DFT results

| Formula | Symmetry | System | Functional | Remark | Result |
|---|---|---|---|---|---|
| Cu$_{2}$Al$_{5}$ | - | film, in (101) orientation,, about 8 Å thick, with platinum in place of the outermost copper | DFT (PBEsol) | - | D(E) averaged from about 0.2 eV below to about 0.2 eV above E$_{F}$ 0.370 states/eV per atom |
| SrNiCuSi | R3m | - | r2SCAN meta-GGA | - | D(E) averaged from about 0.2 eV below to about 0.2 eV above E$_{F}$ 0.420 states/eV per atom; avg. Fermi velocity v$_{F}$ 5.918 10⁵ m/s |
| V4Pt5Au | P4/mmm | (101) surface, 10.7 Å film | DFT (PBEsol) | - | D(E) averaged from about 0.2 eV below to about 0.2 eV above E$_{F}$ 0.964 states/eV per atom; spin polarization near E$_{F}$ 5.25 %; maximum spin magnetic moment on a single atom 0.933 μ_B |
| orthorhombic MnNiGe(010) surface | - | thickness t = 7.3 Å | N12 | doubtful | D(E) averaged from about 0.2 eV below to about 0.2 eV above E$_{F}$ 0.851 states/eV per atom |
| ZrCu$_{3}$(0001) surface | P6$_{3}$/mmc | thickness t = 8.4 Å | DFT (PBEsol) | - | D(E) averaged from about 0.2 eV below to about 0.2 eV above E$_{F}$ 0.808 states/eV per atom |
| Sc$_{6}$Zr$_{2}$Ag | - | film, in (10$\bar{1}$0) orientation,, ~15 Å thick, indexed on the ordered crystal's axes, outermost Sc replaced by Y | DFT (PBEsol) | - | D(E) averaged from about 0.2 eV below to about 0.2 eV above E$_{F}$ 1.348 states/eV per atom |
| ruthenium(VI) oxide (RuO$_{3}$) | P6$_{3}$22 | (11$\bar{2}$0) surface plane, thickness t = 11.8 Å | HSE06 hybrid DFT | - | D(E) averaged from about 0.2 eV below to about 0.2 eV above E$_{F}$ 0.299 states/eV per atom |
| TaNbW2 | P4/mmm | (110) surface, 11.3 Å film | r2SCAN meta-GGA | - | D(E) averaged from about 0.2 eV below to about 0.2 eV above E$_{F}$ 0.772 states/eV per atom |